Computed values

baddeleyite-type HfO2, complex formed by Al incorporated on the Hf sublattice and In incorporated on the Hf sublattice (Al_Hf–In_Hf), charge -1, spin 1/2, about C1 symmetry, nucleus: O with 3 Hf at 2.10 to 2.14 Å and 1 O at 2.15 Å, 2.15 Å from the atom with the most spin by PBEsol on HSE06 geometries (remark: this charge is never the stable one) => isotropic ¹⁷O hyperfine coupling a -50.0 MHz, axial ¹⁷O hyperfine coupling b (A∥ = a + 2b) -59.4 MHz, quadrupole coupling eQVzz/h of ¹⁷O -4.76 MHz, net spin on the atom (in its Voronoi cell) 0.373 electrons
corundum (Al2O3), complex formed by Cl incorporated on the O sublattice and Ge incorporated on the Al sublattice (Cl_O–Ge_Al), charge +1, spin 1/2, about C1 symmetry, nucleus: O with 3 Al at 1.86 to 1.98 Å and 1 Ge at 1.95 Å, 1.95 Å from the atom with the most spin by HSE06 (remark: this charge is never the stable one) => isotropic ¹⁷O hyperfine coupling a -113 MHz, axial ¹⁷O hyperfine coupling b (A∥ = a + 2b) -19.8 MHz, net spin on the atom (in its Voronoi cell) 0.116 electrons, net s spin on the atom (in its PAW sphere) 0.013 electrons, net p spin on the atom (in its PAW sphere) 0.094 electrons